Computed values

* ordered La2Ni2GeAs0.5P0.5 (Imm2, #44): r²SCAN density 7.025 g/cm^3, mean distance to the closest neighbouring atom 2.603 Å, a 4.104 Å, lattice constant b 16.80 Å, cell length c 7.141 Å, mean nearest-neighbour (NN) distance of arsenic for a coordination number of 3 2.435 Å
* Pd3Sb2S2 (I2_13, #199), neutral S vacancy (VS), 28-atom supercell: r²SCAN (remark: doubtful: the cells may differ in a second way, such as a distortion that only some of them made, so their differences needn't come from the stated change) N(E) within ~0.4 eV of EF 0.319 states/eV per atom